compound; system; theory; remark; result
porous OSG (SiCOH) network of composition Si27C18O45H54 with three Si atoms for every two methyl groups; reaction Si-O + HCl → Si-Cl + H-O of one molecule with one Si-O bond, at one 1.63 Å bond picked for a low product, with the attacked Si bonded to 3 O and 1 C, and the leaving O to 2 Si at an angle of 151° to the bond, with the molecule beside it, before it reacts; r²SCAN+rVV10; the glass is a bond-switching model; "Bader effective charge of the Si being attacked 3.15 e; Bader charge on the leaving O atom -1.63 e; Bader charge of the chlorine from the molecule -0.40 e; Bader charge q(H) of the transferred atom 0.37 e"
OH-terminated amorphous HfO2 (6.7 OH nm⁻²); C atom (bonded to 3 H and Al, and to Hf of the surface) of intact adsorbed AlMe3, coverage 0.84 per nm²; HSE06 ΔSCF on r²SCAN+rVV10 geometries; "not checked against measurements; one small patch, and a learned potential made the glass; a bond of the surface opens"; C 1s core-electron binding energy shift (ΔCEBE) relative to C attached to 3 H and Al in an isolated Al(CH3)3 molecule -1.05 eV
amorphous SiO2 with 4.1 OH per nm²; "reaction Mo(CO)6 → Mo(CO)5* + CO at a full inhibitor layer of trimethoxy(phenyl)silane (bound by SiPh(OMe)3 + H* → SiC8H11O2* + CH4O; 2.1 per nm²), 1.45 nm² cell"; r²SCAN+rVV10; "not checked against measurements; from a constrained structure, not a true saddle; one patch of a glass that a learned potential made; the slab has a lower form"; "transition-state energy referenced to the reactants at infinite separation 1.15 eV; activation barrier from the adsorbed state 1.78 eV; transition-state destabilization by the inhibitor (positive if raised), inhibited minus uninhibited surface at their respective best sites 0.78 eV"
SiH4* → SiH3* + H* on Ru(10-15); -; harmonic transition-state theory on optB88-vdW//rev-vdW-DF2; "the same calculation in rev-vdW-DF2 missed its lab check on barriers; it probably has a faster way to split; no saddle, as the path falls straight to the products; a reactant or product has no intact minimum"; log10 of the reverse rate constant in s⁻¹ at 300 °C, per site at unit coverages 10.2
dissociation step *N2 → 2 *N on the (111) facet of Al3Sc terminated by both Al and Sc; -; r²SCAN+rVV10//rev-vdW-DF2; not checked against measurements; ΔEr (each adsorbed species calculated separately) -1.54 eV
gas-phase dissociative electron attachment e⁻ + Nb(NtBu)(OH)2 → Nb(OH)2 + NtBu⁻; -; PBE0-D3(BJ)//ωB97X-D3(BJ); not checked against measurements; reaction threshold energy from thermochemistry at 0 K 4.79 eV
interstitial H near the strained-Si0.5Ge0.5/Si(001) interface (pseudomorphic); 7.4 Å into the Si0.5Ge0.5 from interface 1, bonded to 1 Ge + 1 Si at charge +1, bonded to 1 Si at charge -1; TASK; "one site in one model; a metastable level in HSE06; the same calculation in HSE06 missed its lab check"; ε(+1/0) − E_VBM, Si0.5Ge0.5 0.43 eV
O2 molecule at an interstitial site in amorphous InGaZnO with an In:Ga:Zn ratio of 3:1:1; at a site beside a void where it rests at charge 0 as a triplet O2 molecule, with O bonded to In at 2.59 Å, and O bonded to no metal, Fermi level at the conduction band minimum, against O2 gas; HSE06 (relaxed in HSE06); "a learned potential made the glass; not checked against measurements, and a related check on crystals missed; without dispersion; one site in one model; includes a lasting rearrangement of the glass"; "formation energy in charge state -1 0.65 eV; formation energy in charge state -2 0.46 eV"
adsorbed Mo(HI)NI2 on β-phase Mo2N(001) with a mixed Mo–N termination; -; rev-vdW-DF2; some starts fell apart, so it may be short-lived; "shortest molybdenum-molybdenum bond from adsorbate to surface 2.37 Å; nearest surface Mo distance from adsorbate I 2.87 Å; nearest surface Mo distance from adsorbate N 1.93 Å; longest intra-adsorbate Mo-I bond length 3.16 Å; r(I–H) within the adsorbate 1.75 Å; r(Mo–N) within the adsorbate 1.85 Å"
interstitial H in amorphous Ga-Zn oxide (Ga:Zn = 1:5); 150-atom sample no. 1; r²SCAN + transition-state theory; "a learned potential made the glass; the activation energy is too high, to judge by measurements"; "log10 D (cm²/s) at 100 °C, q = +1 -18.4; log10 D (cm²/s) at 200 °C, q = +1 -14.7; log10 D (cm²/s) at 300 °C, q = +1 -12.2; log10 D (cm²/s) at 400 °C, q = +1 -10.6"
amorphous Al2O3 with an orthorhombic HfO2(100) overlayer; "Al atom (bonded to 4 O at 1.75 to 1.77 Å; 3.8 Å into the amorphous Al2O3 from the interface) in a stack"; PBEsol ΔSCF on HSE06 geometries; "atoms' shifts narrowly missed their lab check; one small model of the interface; the frozen core made Al's shifts 12% off in test molecules"; "Al 2p CLS vs. mean BE inside a-Al2O3 0.33 eV; Al 2p binding-energy shift in the initial-state approximation, referenced to the mean line inside the amorphous Al2O3 layer 0.30 eV; core-hole screening contribution to the Al 2p shift with respect to the average line in the interior of the amorphous Al2O3 0.03 eV"
amorphous MoO3 with 4.1 OH per nm² (a model of molybdenum's native oxide); "H2 adsorbed on a full inhibitor layer of (dimethylamino)trimethylsilane (bound by SiMe3(NMe2) + H* → SiC3H9* + C2H7N; 2.7 per nm²), 1.46 nm² cell"; rev-vdW-DF2//r²SCAN+rVV10; "r2SCAN+rVV10 missed its lab check on layers' densities and losses; one patch of a glass that a learned potential made"; energy change on adsorption of the intact molecule (negative if bound) 0.03 eV